Computed values

ScBN2 (#187), constrained to the AlBN2 lattice by DFT (r2SCAN) → mean density of states in a window of roughly ±0.2 eV centred on EF 0.386 states/eV per atom, avg. Fermi velocity vF 2.500 10⁵ m/s
MnFePtPd (#65), constrained to the MnFePtNi lattice by DFT (LDA) → mean density of states in a window of roughly ±0.2 eV centred on EF 1.568 states/eV per atom, spin polarization near EF 15.07 %, maximum atom-resolved spin moment 2.075 μ_B
AlB2-type TiB2 (#191), at 12 gigapascals by DFT (PBE) → mean density of states in a window of roughly ±0.2 eV centred on EF 0.125 states/eV per atom
TiSSe, 2D form by revPBE → mean density of states in a window of roughly ±0.2 eV centred on EF 0.153 states/eV per atom
CdI2-type PtSe2, -2% (0001) biaxial strain by DFT (r2SCAN) → mean density of states in a window of roughly ±0.2 eV centred on EF 0.185 states/eV per atom, avg. Fermi velocity vF 4.367 10⁵ m/s
NbHfSTe3 (#156) by vdW-DF-cx → mean density of states in a window of roughly ±0.2 eV centred on EF 0.630 states/eV per atom
InPb4Te5 (#139), under uniaxial strain of -3% in the [100] direction, other dimensions fixed by DFT (PBE) (remark: doubtful: the k-mesh, or the interpolation on it, may be too coarse) → mean density of states in a window of roughly ±0.2 eV centred on EF 0.149 states/eV per atom
ReSSe, 2D form, constrained to the WSSe lattice by DFT (r2SCAN) → mean density of states in a window of roughly ±0.2 eV centred on EF 0.718 states/eV per atom, spin polarization near EF 84.53 %, maximum atom-resolved spin moment 0.641 μ_B
MgGePAs (R3m) by PBE+SOC → mean density of states in a window of roughly ±0.2 eV centred on EF 0.332 states/eV per atom, avg. Fermi velocity vF 3.104 10⁵ m/s
CsCl-type RhMg (Pm-3m) by DFT (PBE) → mean density of states in a window of roughly ±0.2 eV centred on EF 0.868 states/eV per atom
Ti2IrPtSi4 (Pm) by DFT (PBE) → mean density of states in a window of roughly ±0.2 eV centred on EF 0.431 states/eV per atom
alpha-ZrSi (#62), +1.5% (001) biaxial strain by DFT (PBEsol) → mean density of states in a window of roughly ±0.2 eV centred on EF 0.261 states/eV per atom, energy relative to the unstrained structure 7.513 meV per atom, average in-plane normal stress (+ tensile, − compressive) 4.522 GPa
B2 IrAl (Pm-3m), -2% uniaxial strain along [111] by DFT (PBE) (remark: doubtful) → mean density of states in a window of roughly ±0.2 eV centred on EF 0.239 states/eV per atom
Pb2SiC (#25), -1.2% [001] uniaxial strain by DFT (LDA) → mean density of states in a window of roughly ±0.2 eV centred on EF 0.347 states/eV per atom, avg. Fermi velocity vF 8.628 10⁵ m/s
HgCuC2O6 (R-3) by revPBE → mean density of states in a window of roughly ±0.2 eV centred on EF 0.454 states/eV per atom, spin polarization near EF -99.17 %, maximum atom-resolved spin moment 0.571 μ_B
AlCu (P4/mmm), +0.75% biaxial strain in the (001) plane by vdW-DF-cx → mean density of states in a window of roughly ±0.2 eV centred on EF 0.317 states/eV per atom, avg. Fermi velocity vF 9.492 10⁵ m/s, energy relative to the unstrained structure 0.639 meV per atom, average in-plane normal stress (+ tensile, − compressive) 0.987 GPa